First-principles data

compound	symmetry	system	theory	remark	result
Ta(HF)NF2* → TaNF2* + HF* on the N-terminated ε-TaN(10-11) surface	-	-	RPBE//rev-vdW-DF2	freeing the products takes more than this barrier; a reactant or product has no intact minimum; further bonds break past the saddle	activation barrier from the adsorbed reactant 0.05 eV
an isolated pair of neutral Sb and Te atoms	-	lowest electronic state found, relative to the separate atoms	scalar-relativistic r²SCAN	not checked against measurements	interaction energy (0.8 Å apart) 763.7 eV; interaction energy (0.9 Å apart) 486.8 eV; interaction energy (1 Å apart) 309.6 eV; interaction energy (1.1 Å apart) 199.2 eV; interaction energy (1.2 Å apart) 130.6 eV; interaction energy (1.3 Å apart) 86.99 eV
the fcc Cu(111) / 3 N atoms per nm² / fcc Cu(111) junction	-	listed from the bottom up, close-packed rows parallel, the two leads aligned	DFT-PBEsol	the same calculation in r2SCAN missed its lab check; an idealized interface	work of separation (at the weakest cut) 3.02 J/m²
aluminium	Fm-3m	H at a vacancy trap site, H in 3-fold Al coordination	DFT-r2SCAN	-	shortest H-Al distance 1.84 Å; distance of H from the nearest ideal Al site (a vacated one) 1.55 Å